Relaxed structures from a DFT study of interstitial O near the interface of SiO2 on Si(001)

They can include metastable forms and reference structures, such as a clean host or a free molecule. Learned potentials proposed many of the starting structures, and made any amorphous part.

A periodic cell (H6O87Si166), relaxed in r2SCAN:
259
Lattice="12.1738 0 0 0 12.1738 0 -0.3008 0.1299 29.8115" pbc="T T T"
O 0.985 8.346 0.006
O 5.994 6.073 0.114
Si 9.365 11.26 0.107
O 3.829 1.404 0.205
Si 2.483 8.96 0.413
Si 2.278 0.941 0.536
O 10.425 10.1 0.473
Si 11.745 7.694 0.634
Si 7.123 10.57 0.626
Si 5.311 1.936 0.687
Si 11.921 3.916 0.731
Si 4.511 5.554 0.661
Si 7.48 6.62 0.688
Si 9.574 3.292 0.892
O 9.883 0.313 1.01
Si 2.336 10.995 1.678
Si 3.531 7.344 1.83
Si 6.125 0.089 1.916
Si 7.214 8.596 1.935
Si 10.917 9.445 1.919
Si 1.127 2.441 1.95
Si 8.427 4.965 2.043
Si 12.113 5.878 1.978
Si 4.842 3.735 2.082
Si 9.67 1.402 2.217
Si 4.185 11.568 3.143
Si 5.337 8.013 3.244
Si 0.525 10.426 3.159
Si 2.931 3.142 3.317
Si 1.774 6.643 3.259
Si 9.05 9.099 3.329
Si 7.813 0.693 3.431
Si 11.591 1.785 3.446
Si 6.659 4.283 3.421
Si 10.262 5.558 3.386
Si 1.128 8.552 4.537
Si 3.55 1.22 4.563
Si 5.998 6.179 4.644
Si 4.756 9.808 4.626
Si 10.883 3.679 4.692
Si 2.369 4.918 4.722
Si 8.446 10.964 4.667
Si -0.045 12.111 4.72
Si 7.212 2.478 4.794
Si 9.656 7.345 4.757
Si 1.782 0.607 6.016
Si 5.334 1.832 6.022
Si 0.525 4.303 6.046
Si 4.204 5.526 6.038
Si 11.525 7.971 6.015
Si 2.932 9.155 5.967
Si 6.598 10.368 6.009
Si 10.264 11.556 6.044
Si 9.071 3.07 6.079
Si 7.806 6.735 6.058
Si 9.671 1.225 7.397
Si 1.141 2.45 7.367
Si 4.773 3.672 7.381
Si 8.428 4.899 7.411
Si 12.097 6.133 7.386
Si 3.563 7.35 7.373
Si 7.202 8.556 7.406
Si 10.876 9.752 7.414
Si 2.353 10.96 7.377
Si 5.984 12.19 7.378
Si 7.821 0.631 8.73
Si 11.493 1.85 8.744
Si 2.951 3.071 8.738
Si 10.268 5.516 8.746
Si 1.747 6.721 8.743
Si 4.167 11.565 8.742
Si 6.596 4.266 8.754
Si 5.383 7.931 8.76
Si 9.04 9.137 8.767
Si 0.526 10.386 8.755
Si 3.55 1.234 10.088
Si 7.225 2.449 10.108
Si 10.89 3.685 10.104
Si 2.359 4.891 10.106
Si 5.977 6.085 10.127
Si 9.628 7.296 10.132
Si 1.111 8.539 10.091
Si 4.773 9.754 10.108
Si 8.428 10.987 10.095
Si -0.08 12.216 10.116
Si 5.381 1.832 11.436
Si 2.935 9.13 11.437
Si 6.599 10.379 11.448
Si 1.737 0.647 11.485
Si 9.053 3.091 11.461
Si 0.558 4.265 11.473
Si 4.153 5.489 11.51
Si 7.805 6.666 11.504
Si 11.468 7.91 11.459
Si 10.252 11.609 11.451
Si 9.67 1.281 12.81
Si 4.785 3.626 12.831
Si -0.051 6.084 12.815
Si 3.511 7.34 12.846
Si 7.17 8.535 12.78
Si 10.821 9.75 12.769
Si 2.319 10.946 12.774
Si 5.979 12.201 12.811
Si 1.172 2.469 12.894
Si 8.428 4.848 12.915
Si 7.813 0.716 14.133
Si 8.973 9.176 14.113
Si 0.487 10.301 14.099
Si 4.132 11.537 14.132
Si 11.478 1.88 14.211
Si 10.339 5.48 14.192
Si 5.351 7.97 14.156
Si 3.041 2.999 14.282
Si 6.547 4.215 14.261
Si 1.72 6.688 14.251
Si 9.692 7.374 15.429
Si 8.361 11.048 15.426
Si -0.113 12.133 15.423
Si 5.939 6.153 15.477
Si 3.583 1.087 15.627
Si 10.894 3.672 15.65
Si 2.499 4.884 15.591
Si 1.033 8.526 15.581
Si 4.76 9.767 15.554
Si 7.107 2.355 15.696
Si 7.907 6.554 16.637
Si 10.266 11.416 16.726
Si 1.768 0.094 16.803
Si 2.82 9.341 16.835
Si 6.441 10.9 16.775
Si 8.817 3.494 16.852
Si 0.677 4.301 16.902
Si 11.213 8.437 16.888
Si 5.533 1.024 16.998
Si 4.284 5.574 17.027
O 8.197 5 17.065
O 10.712 9.935 17.274
O 2.314 10.815 17.331
O 0.356 5.772 17.545
H 4.781 4.342 17.712
H 10.016 0.134 17.89
O 7.835 7.562 17.922
O 1.269 0.772 18.197
O 1.078 3.363 18.181
O 3.068 8.427 18.181
O 6.921 10.128 18.159
O 9.051 3.001 18.404
O 11.241 7.774 18.392
O 10.23 5.312 18.749
Si 11.535 6.238 18.723
Si 4.134 7.298 18.681
Si 7.036 8.645 18.811
Si 1.605 2.1 19.037
O 5.533 8.083 18.96
Si 4.638 1.349 19.213
O 3.216 2.175 19.247
Si 9.576 4.052 19.528
O 4.373 12.019 19.826
O 3.756 6.69 20.144
O 5.646 2.14 20.211
O -0.029 5.95 20.211
O 7.851 8.787 20.2
O 0.8 1.987 20.437
O 10.727 3.352 20.379
O 8.402 4.622 20.448
O 1.086 6.916 20.36
H 2.166 11.025 20.609
O 6.073 5.705 20.82
O 10.614 0.85 21.13
O 8.028 1.481 21.098
Si 11.533 2.196 21.138
O 8.728 11.144 21.065
Si 3.502 11.413 21.07
Si 4.714 6.364 21.411
Si 6.577 2.037 21.533
Si 7.28 4.928 21.547
Si 8.148 9.699 21.503
Si 9.13 0.421 21.631
O 4.187 10.093 21.723
Si 0.807 7.201 21.963
H 2.302 8.904 22.024
O 11.522 7.872 22.116
O 3.373 0.371 22.219
O 6.753 3.52 22.158
O 5.127 7.71 22.2
O 6.746 9.852 22.288
O 4.014 5.27 22.375
O 2.028 8.114 22.495
O 9.242 9.056 22.489
Si 5.275 9.264 22.593
O 5.885 1.078 22.654
O 11.765 2.689 22.659
O 0.836 5.792 22.744
O 7.799 5.872 22.76
Si 4.362 1.153 23.229
O 3.926 2.701 23.189
O 9.976 4.596 23.181
Si 10.456 8.318 23.235
O 9.053 0.456 23.25
Si 3.886 4.245 23.618
Si 10.992 3.515 23.815
Si 8.99 5.695 23.843
O 9.818 7.064 24.049
O 5.033 9.448 24.192
O 2.463 4.482 24.337
Si 1.087 5.298 24.251
O 11.275 9.234 24.296
O 11.326 0.253 24.466
Si 9.857 0.915 24.567
O 4.26 0.463 24.698
O 10.07 2.512 24.682
O -0.096 4.292 24.726
O 5.047 4.516 24.723
O 1.711 12.001 24.994
O 4.83 7.069 25.126
O 1.123 6.62 25.158
O 8.42 5.183 25.26
Si 5.461 8.519 25.454
O 7.087 8.501 25.622
Si 0.233 12.191 25.631
Si 3.104 0.121 25.782
O 9.076 0.438 25.878
Si 4.955 5.647 25.878
Si 11.185 9.427 25.908
O 9.595 9.446 26.177
O -0.247 10.808 26.364
O 2.274 8.544 26.524
O 0.328 1.37 26.56
Si 1.126 7.402 26.562
O 2.926 1.423 26.739
Si 7.771 5.113 26.734
O 11.881 8.183 26.698
Si 8.068 9.283 26.657
O 3.675 5.324 26.792
O 6.295 5.77 26.762
O 7.445 10.771 26.824
O 3.337 11.028 26.754
O 4.838 8.989 26.878
O 7.49 3.586 27.17
Si 8.281 12.113 27.172
Si 3.348 9.497 27.269
Si 1.572 1.968 27.457
O 1.763 3.59 27.609
O 7.28 1.069 27.726
O 1.406 6.262 27.702
Si 2.492 5.041 27.847
O 8.75 5.911 27.755
O 8.141 8.494 28.065
Si 7.3 2.544 28.385
O 9.322 11.749 28.355
Si 8.745 7.171 28.806
O 1.281 1.245 28.881
O 3.051 9.392 28.859
H -0.155 4.277 29.132
O 5.907 2.632 29.228
H 6.032 10.484 29.197
O 8.573 2.809 29.339
O 3.193 5.128 29.304
O 10.28 7.447 29.321

A periodic cell (H6O87Si166), relaxed in r2SCAN:
259
Lattice="12.1738 0 0 0 12.1738 0 -0.3008 0.1299 29.8115" pbc="T T T"
O 5.969 6.076 0.098
Si 9.37 11.263 0.106
O 3.821 1.385 0.215
Si 2.47 8.945 0.387
Si 2.268 0.928 0.534
O 10.428 10.103 0.479
Si 4.474 5.562 0.627
Si 11.731 7.69 0.63
Si 7.125 10.574 0.624
Si 5.297 1.918 0.707
Si 11.918 3.915 0.727
Si 7.459 6.622 0.666
Si 9.569 3.292 0.889
O 9.883 0.316 1.014
Si 2.331 10.981 1.668
Si 3.522 7.347 1.825
Si 6.122 0.079 1.931
Si 1.12 2.437 1.946
Si 7.208 8.595 1.928
Si 10.915 9.443 1.923
Si 8.415 4.971 2.03
Si 12.103 5.876 1.977
Si 4.82 3.743 2.06
Si 9.666 1.404 2.221
Si 4.177 11.56 3.146
Si 5.331 8.015 3.24
Si 0.525 10.421 3.162
Si 2.923 3.143 3.313
Si 1.766 6.646 3.258
Si 9.045 9.097 3.329
Si 7.812 0.693 3.438
Si 6.643 4.288 3.404
Si 10.25 5.558 3.384
Si 11.588 1.787 3.45
Si 1.128 8.553 4.545
Si 3.549 1.223 4.562
Si 5.996 6.182 4.641
Si 4.755 9.807 4.632
Si 10.88 3.683 4.695
Si 2.366 4.921 4.722
Si 8.448 10.964 4.672
Si -0.041 12.113 4.723
Si 7.205 2.488 4.788
Si 9.655 7.346 4.759
Si 1.784 0.612 6.022
Si 5.334 1.837 6.023
Si 4.204 5.532 6.04
Si 11.525 7.973 6.022
Si 2.933 9.158 5.977
Si 6.599 10.372 6.014
Si 10.268 11.558 6.05
Si 9.066 3.075 6.08
Si 0.524 4.309 6.05
Si 7.804 6.737 6.06
Si 9.672 1.231 7.401
Si 1.145 2.457 7.374
Si 4.777 3.68 7.385
Si 8.431 4.905 7.417
Si -0.071 6.137 7.397
Si 3.57 7.356 7.383
Si 7.207 8.56 7.412
Si 10.882 9.757 7.424
Si 2.361 10.968 7.387
Si 5.989 12.198 7.383
Si 7.826 0.639 8.74
Si 2.958 3.081 8.747
Si 11.495 1.858 8.75
Si 6.601 4.273 8.763
Si 10.271 5.522 8.755
Si 1.756 6.727 8.755
Si 5.392 7.94 8.774
Si 9.043 9.143 8.777
Si 0.534 10.394 8.765
Si 4.177 11.575 8.755
Si -0.074 0.053 10.125
Si 3.567 1.248 10.1
Si 7.234 2.46 10.122
Si 10.897 3.693 10.116
Si 2.373 4.901 10.123
Si 5.988 6.094 10.14
Si 9.636 7.304 10.144
Si 1.126 8.548 10.102
Si 4.79 9.767 10.126
Si 8.434 10.995 10.107
Si 1.75 0.66 11.487
Si 5.396 1.845 11.459
Si 9.061 3.104 11.479
Si 0.566 4.279 11.484
Si 4.173 5.493 11.531
Si 7.814 6.678 11.522
Si 11.479 7.925 11.466
Si 2.953 9.135 11.452
Si 6.614 10.394 11.477
Si 10.257 11.621 11.463
Si 9.673 1.291 12.828
Si -0.038 6.104 12.826
Si 7.189 8.546 12.809
Si 10.831 9.762 12.779
Si 2.337 10.96 12.776
Si 5.998 12.222 12.846
Si 1.19 2.482 12.898
Si 4.816 3.638 12.866
Si 8.445 4.866 12.937
Si 3.537 7.345 12.867
Si 8.994 9.192 14.141
Si 0.504 10.322 14.093
Si 4.142 11.543 14.149
Si 7.829 0.747 14.185
Si 11.495 1.892 14.208
Si 10.352 5.518 14.21
Si 5.375 7.973 14.191
Si 3.056 3.006 14.295
Si 6.583 4.226 14.31
Si 1.74 6.695 14.261
Si -0.1 12.148 15.42
Si 5.983 6.166 15.528
Si 9.72 7.407 15.48
Si 8.371 11.06 15.457
Si 3.592 1.094 15.642
Si 10.921 3.695 15.632
Si 2.512 4.886 15.607
Si 1.059 8.549 15.567
Si 4.771 9.775 15.579
Si 7.156 2.39 15.785
Si 7.944 6.602 16.709
Si 10.284 11.443 16.736
Si 1.768 0.104 16.815
Si 6.446 10.91 16.804
Si 8.907 3.561 16.915
Si 0.679 4.309 16.91
Si 11.271 8.476 16.91
Si 2.824 9.354 16.854
Si 5.537 1.026 17.018
Si 4.298 5.574 17.042
O 8.315 5.073 17.169
O 10.745 9.968 17.282
O 2.312 10.825 17.353
O 0.349 5.782 17.523
H 4.784 4.348 17.745
H 10.043 0.167 17.897
O 7.837 7.608 17.994
O 1.237 0.79 18.195
O 1.049 3.384 18.211
O 3.042 8.421 18.204
O 6.886 10.148 18.206
O 9.292 3.134 18.45
O 11.417 7.87 18.421
Si 4.118 7.291 18.693
Si 11.766 6.356 18.826
Si 7.007 8.674 18.877
Si 1.583 2.109 19.048
O 5.506 8.085 19.003
O 10.414 5.521 19.062
Si 4.591 1.304 19.214
O 3.195 2.174 19.237
Si 9.7 4.187 19.625
O 4.276 11.985 19.828
O 0.612 6.305 20.068
O 5.613 2.084 20.2
O 3.7 6.671 20.158
O 7.783 8.845 20.288
O 8.409 4.651 20.447
O 0.802 1.996 20.462
O 10.789 3.452 20.528
H 1.984 11.212 20.608
O 6.076 5.745 20.782
O 10.607 0.885 21.11
O 8.031 1.532 21.054
O 8.682 11.203 21.125
Si 3.352 11.434 21.072
Si 11.549 2.212 21.191
H 2.177 8.412 21.161
Si 4.715 6.366 21.405
Si 6.564 2.026 21.503
Si 7.258 4.928 21.519
Si 9.123 0.491 21.638
Si 0.763 6.712 21.612
Si 7.927 9.841 21.562
O 3.89 10.033 21.701
O 10.67 7.969 21.776
O 1.639 8.033 21.859
O 6.696 3.523 22.097
O 6.43 10.09 22.105
O 3.383 0.383 22.237
O 5.068 7.747 22.161
O 11.451 6.839 22.305
O 4.097 5.262 22.409
O 1.218 5.456 22.518
Si 5.078 9.316 22.537
O 5.928 1.047 22.639
O 11.766 2.649 22.73
O 7.738 5.814 22.783
O 8.773 9.257 22.805
Si 4.411 1.126 23.23
O 4.021 2.685 23.196
O 9.057 0.617 23.254
O 9.966 4.602 23.253
Si 10.052 8.392 23.251
Si 4.001 4.219 23.646
Si 11.024 3.544 23.859
Si 8.916 5.664 23.88
Si 1.246 5.241 24.126
O 9.559 7.122 24.125
O 11.146 9.201 24.137
O 4.95 9.442 24.157
O 11.325 0.254 24.434
O 2.593 4.423 24.415
Si 9.885 0.971 24.59
O 4.303 0.433 24.697
O -0.007 4.36 24.659
O 5.168 4.508 24.738
O 10.161 2.552 24.798
O 1.264 6.661 24.89
O 1.737 12.003 24.931
O 4.833 7.052 25.109
O 8.386 5.098 25.288
Si 5.436 8.523 25.41
O 7.062 8.539 25.561
Si 0.254 12.153 25.57
Si 11.173 9.373 25.761
Si 3.117 12.275 25.753
O 9.095 0.448 25.878
Si 5.007 5.645 25.885
O 9.602 9.422 26.131
O -0.212 10.726 26.227
Si 1.163 7.359 26.347
O 2.281 8.526 26.44
O 0.346 1.3 26.547
O 11.893 8.096 26.468
Si 8.069 9.273 26.608
O 2.94 1.396 26.719
O 3.308 11.007 26.731
Si 7.766 5.093 26.769
O 3.748 5.263 26.8
O 6.328 5.829 26.788
O 4.827 8.983 26.845
O 7.472 10.767 26.809
O 7.425 3.582 27.206
Si 3.328 9.471 27.227
Si 8.3 12.109 27.168
Si 1.583 1.927 27.439
O 1.4 6.194 27.47
O 1.779 3.55 27.589
O 7.287 1.052 27.729
Si 2.495 5.014 27.779
O 8.776 5.868 27.776
O 8.135 8.455 28
Si 7.286 2.519 28.404
O 9.338 11.748 28.355
Si 8.739 7.161 28.787
O 3.016 9.351 28.814
O 1.286 1.223 28.871
H -0.15 4.281 29.13
O 5.899 2.595 29.249
H 6.032 10.491 29.194
O 8.569 2.794 29.342
O 3.12 5.194 29.269
O 10.265 7.457 29.314
O 0.67 8.457 29.804

A periodic cell (H6O87Si166), relaxed in r2SCAN:
259
Lattice="12.1738 0 0 0 12.1738 0 -0.3008 0.1299 29.8115" pbc="T T T"
O 0.969 8.336 0.001
O 5.983 6.065 0.109
Si 9.365 11.255 0.106
O 3.82 1.388 0.215
Si 2.463 8.963 0.402
Si 2.268 0.93 0.54
O 10.423 10.091 0.469
Si 4.495 5.552 0.646
Si 11.732 7.677 0.626
Si 7.122 10.567 0.627
Si 5.298 1.921 0.703
Si 11.916 3.908 0.735
Si 7.472 6.612 0.672
Si 9.569 3.284 0.893
O 9.886 0.304 1.015
Si 2.327 10.987 1.685
Si 3.526 7.346 1.817
Si 6.121 0.077 1.927
Si 7.213 8.588 1.929
Si 10.911 9.432 1.915
Si 1.123 2.434 1.953
Si 8.424 4.963 2.038
Si 12.111 5.87 1.98
Si 4.83 3.735 2.077
Si 9.668 1.395 2.219
Si 4.18 11.558 3.149
Si 5.334 8.008 3.238
Si 0.518 10.415 3.163
Si 2.927 3.137 3.32
Si 1.775 6.641 3.256
Si 9.048 9.092 3.329
Si 7.812 0.686 3.437
Si 6.653 4.281 3.414
Si 10.258 5.553 3.387
Si 11.588 1.78 3.451
Si 1.132 8.546 4.542
Si 3.552 1.216 4.567
Si 6 6.177 4.643
Si 4.76 9.8 4.63
Si 10.884 3.676 4.695
Si 2.372 4.917 4.722
Si 8.45 10.958 4.671
Si -0.044 12.105 4.724
Si 7.212 2.478 4.792
Si 9.66 7.342 4.759
Si 1.785 0.601 6.021
Si 5.339 1.828 6.025
Si 0.53 4.301 6.047
Si 4.21 5.523 6.04
Si 11.53 7.966 6.019
Si 2.938 9.149 5.973
Si 6.603 10.363 6.014
Si 9.073 3.067 6.081
Si 7.809 6.731 6.06
Si 10.267 11.551 6.051
Si 9.675 1.223 7.402
Si 1.149 2.448 7.369
Si 4.783 3.671 7.385
Si 8.436 4.898 7.415
Si -0.067 6.129 7.392
Si 3.575 7.346 7.381
Si 7.213 8.553 7.412
Si 10.887 9.749 7.421
Si 2.364 10.957 7.383
Si 5.992 12.188 7.384
Si 7.829 0.631 8.739
Si 11.501 1.85 8.747
Si 2.962 3.069 8.742
Si 1.759 6.716 8.749
Si 6.608 4.264 8.761
Si 10.279 5.512 8.752
Si 5.397 7.927 8.77
Si 9.052 9.134 8.775
Si 0.538 10.383 8.761
Si 4.178 11.561 8.752
Si -0.065 0.045 10.118
Si 3.568 1.235 10.095
Si 7.239 2.452 10.12
Si 10.902 3.683 10.113
Si 2.374 4.888 10.114
Si 5.996 6.082 10.139
Si 9.647 7.293 10.14
Si 1.128 8.535 10.097
Si 4.79 9.75 10.121
Si 8.442 10.987 10.102
Si 2.951 9.121 11.449
Si 1.754 0.652 11.488
Si 5.396 1.835 11.45
Si 9.068 3.093 11.477
Si 0.573 4.263 11.481
Si 4.172 5.483 11.519
Si 7.828 6.662 11.516
Si 11.488 7.907 11.468
Si 6.618 10.377 11.462
Si 10.269 11.614 11.454
Si 9.691 1.282 12.824
Si -0.031 6.08 12.828
Si 7.2 8.531 12.793
Si 10.842 9.755 12.766
Si 2.34 10.949 12.771
Si 6.005 12.206 12.823
Si 1.196 2.472 12.904
Si 4.803 3.628 12.852
Si 8.455 4.851 12.94
Si 3.528 7.326 12.86
Si 9.007 9.182 14.121
Si 0.507 10.31 14.091
Si 4.152 11.541 14.129
Si 7.84 0.719 14.155
Si 11.505 1.884 14.22
Si 10.37 5.486 14.224
Si 5.375 7.958 14.158
Si 3.057 3.006 14.307
Si 6.569 4.216 14.282
Si 1.741 6.664 14.271
Si 8.387 11.043 15.446
Si -0.086 12.137 15.425
Si 5.954 6.152 15.501
Si 9.734 7.397 15.452
Si 4.789 9.764 15.536
Si 3.612 1.088 15.632
Si 1.058 8.528 15.556
Si 7.15 2.366 15.723
Si 10.947 3.672 15.678
Si 2.5 4.868 15.653
Si 7.93 6.594 16.633
Si 10.297 11.423 16.733
Si 1.799 0.086 16.802
Si 2.848 9.335 16.799
Si 6.455 10.89 16.779
Si 8.874 3.532 16.859
Si 11.273 8.451 16.906
Si 5.574 1.013 16.988
Si 0.704 4.254 17.012
O 8.292 5.056 17.07
Si 4.305 5.565 17.067
O 10.753 9.946 17.279
O 2.35 10.803 17.301
O 0.385 5.696 17.693
H 4.82 4.341 17.753
H 10.047 0.143 17.896
O 7.812 7.59 17.92
O 1.309 0.716 18.22
O 3.076 8.425 18.152
O 6.864 10.119 18.184
O 1.126 3.285 18.26
O 9.12 3.15 18.438
O 11.402 7.833 18.411
Si 4.113 7.301 18.709
Si 7.011 8.642 18.84
Si 11.67 6.319 18.884
O 10.267 5.535 18.961
O 5.521 8.043 19.04
Si 1.684 2.014 19.087
Si 4.705 1.319 19.198
O 3.292 2.147 19.217
Si 9.35 4.34 19.518
O 4.424 12.005 19.829
O 8.013 4.942 20.146
O 5.701 2.144 20.175
O 11.313 3.298 20.174
O 3.576 6.806 20.186
O 7.847 8.786 20.213
O 0.316 6.277 20.253
H 2.159 11.098 20.549
O 1.005 1.782 20.555
O 10.05 3.682 20.843
O 5.803 5.712 20.919
O 8.044 1.453 21.081
H 2.236 8.014 21.089
O 8.746 11.137 21.052
Si 3.483 11.449 21.055
O 10.655 0.861 21.153
Si 11.725 2.084 21.206
Si 6.613 2.052 21.507
Si 7.129 5.021 21.485
Si 4.495 6.436 21.492
Si 8.113 9.718 21.512
Si 9.155 0.416 21.622
Si 0.444 6.898 21.734
O 4.149 10.153 21.748
O 1.613 8.009 21.823
O 6.824 3.548 22.083
O 11.216 7.594 22.115
O 3.372 0.438 22.178
O 4.961 7.765 22.268
O 6.688 9.863 22.256
O 3.751 5.367 22.442
O 5.889 1.143 22.648
O 9.161 9.094 22.552
Si 5.211 9.321 22.617
O 11.769 2.704 22.697
O 0.713 5.649 22.725
O 7.756 5.91 22.686
O 3.913 2.757 23.144
O 9.041 0.42 23.239
Si 4.354 1.208 23.198
O 9.939 4.659 23.26
Si 10.321 8.255 23.269
Si 3.77 4.272 23.637
Si 10.934 3.529 23.828
Si 8.868 5.703 23.853
O 9.611 7.102 24.168
O 11.262 9.15 24.247
O 5.03 9.509 24.225
Si 0.999 5.261 24.259
O 11.311 0.277 24.444
O 2.354 4.406 24.39
Si 9.828 0.906 24.553
O 9.992 2.506 24.646
O 4.244 0.514 24.667
O 4.968 4.574 24.693
O -0.18 4.281 24.793
O 1.698 12.043 24.94
O 1.095 6.624 25.105
O 4.803 7.112 25.132
O 8.23 5.142 25.22
Si 5.447 8.555 25.471
O 7.07 8.505 25.635
Si 0.225 12.195 25.596
Si 3.088 0.139 25.742
O 9.071 0.426 25.875
Si 4.894 5.684 25.873
Si 11.177 9.408 25.854
O 9.588 9.47 26.133
O -0.235 10.785 26.288
Si 1.099 7.387 26.527
O 2.262 8.517 26.51
O 0.313 1.347 26.563
Si 8.073 9.29 26.646
O 2.911 1.418 26.732
Si 7.684 5.112 26.733
O 11.86 8.176 26.671
O 3.296 11.022 26.692
O 3.604 5.35 26.763
O 6.209 5.769 26.796
O 7.439 10.771 26.828
O 4.818 9.01 26.897
O 7.433 3.59 27.194
Si 3.312 9.504 27.248
Si 8.278 12.111 27.174
Si 1.557 1.952 27.456
O 1.741 3.574 27.617
O 7.277 1.066 27.729
O 8.706 5.921 27.704
O 1.343 6.241 27.67
Si 2.446 5.038 27.836
O 8.171 8.508 28.056
Si 7.284 2.535 28.398
O 9.321 11.749 28.356
Si 8.736 7.162 28.782
O 3.002 9.425 28.838
O 1.275 1.229 28.882
H -0.16 4.27 29.136
O 5.897 2.61 29.248
H 6.029 10.484 29.198
O 8.568 2.805 29.338
O 3.168 5.145 29.284
O 10.27 7.411 29.313
